Computed values

We ran r2SCAN+rVV10 on CaInBr3 (space group Cmcm, no. 63) and found that its electron mass (along a) is 0.45 m_e, its electron mass (along b) is 0.51 m_e and its electron mass (along c) is 0.62 m_e. When C5H4N2O7U (space group P21/c, no. 14) is calculated with r2SCAN+rVV10 shifted to the HSE06 gap, the onset of direct absorption at 1 per μm is 4.27 eV, the computed onset above band gap is 0.05 eV, the onset of direct absorption at 10 per μm is 4.32 eV, the direct absorption at 589 nm is 0.00 per μm and the efficiency of an ideal solar cell 0.5 μm thick by direct absorption is 0.0 %. We ran r2SCAN meta-GGA on La3Ag2In9 (space group Immm, no. 71) and found that its interband ε2 (0.5 eV) is 64, its interband ε2 (0.75 eV) is 42, its interband ε2 (1 eV) is 35, its interband ε2 (1.25 eV) is 32, its interband ε2 (1.5 eV) is 33 and its interband ε2 (2 eV) is 23. We ran r2SCAN meta-GGA on SrAg6Sb2 (space group P4/mmm, no. 123) and found that its shear modulus is 12.9 GPa, its Young's modulus is 36.1 GPa, its Poisson ratio is 0.40, its density is 7.99 g/cm³, its hydrostatic bulk modulus is 56.3 GPa and its universal anisotropy index is 2.5. We ran r2SCAN meta-GGA on Fe8Si (space group I4/mmm, no. 139) and found that its magnetisation is 2.28 T and its spin polarisation at Fermi level is -38 %. When Ca2MnVO6 (space group P21/m, no. 11) is calculated with r2SCAN+U shifted to the HSE06 gap, the computed onset above band gap is 0.19 eV, the onset of direct absorption at 10 per μm is 2.57 eV, the direct absorption at 589 nm is 0.75 per μm and the efficiency of an ideal solar cell 0.5 μm thick by direct absorption is 17.8 %. We ran r2SCAN+rVV10 on GeAsTe3 (space group P21/m, no. 11) (remark: metallic, and in good metals electrons carry most of the heat) and found that its electronic thermal conductivity by Wiedemann Franz at 300 K (r2SCAN) is 5.2 W/(m K), its bulk over shear modulus is 2.16, its longitudinal sound speed is 2.97 km/s, its transverse sound speed is 1.59 km/s, its mean sound speed is 1.77 km/s, its Debye temperature is 173 K and its minimum lattice thermal conductivity is 0.37 W/(m K). We ran r2SCAN meta-GGA on Ta5Al3B (space group P63/mcm, no. 193) and found that its shear modulus is 138 GPa, its Young's modulus is 336 GPa, its Poisson ratio is 0.21, its density is 11.8 g/cm³, its hydrostatic bulk modulus is 195 GPa and its universal anisotropy index is 0.00. We ran r2SCAN meta-GGA on Y2MgCu3Ga4 (space group P-4m2, no. 115) and found that its interband ε2 (0.5 eV) is 61, its interband ε2 (0.75 eV) is 39, its interband ε2 (1 eV) is 25, its interband ε2 (1.25 eV) is 18, its interband ε2 (1.5 eV) is 16 and its interband ε2 (2 eV) is 15. When Ba3Mn2ScO9 (space group P-3m1, no. 164) is calculated with r2SCAN+U, the unscreened plasma energy of free electrons is 1.44 eV, the least unscreened plasma energy over polarisations is 1.05 eV, the lowest plasmon is 0.83 eV, the width of clear window above plasmon is 0.00 eV, the sunlight absorbed by an opaque piece is 80 % and the daylight through a 10 nm film is 66 %. When BaMnO4 (space group P212121, no. 19) is calculated with r2SCAN + spin-orbit coupling, the spin magnetisation is 0.13 T. When ordered Hf0.5Ti2.5Mn2 (space group P4/mmm, no. 123) is calculated with r2SCAN meta-GGA, the electrons per atom (filled shells, Hf 5d) is 3.3, the band centre from the Fermi level (filled shells, Hf 5d) is -1.41 eV, the electrons per atom (filled shells, Ti 3d) is 2.9, the band centre from the Fermi level (filled shells, Ti 3d) is -1.67 eV, the electrons per atom (filled shells, Mn 3d) is 5.9 and the band centre from the Fermi level (filled shells, Mn 3d) is -1.85 eV.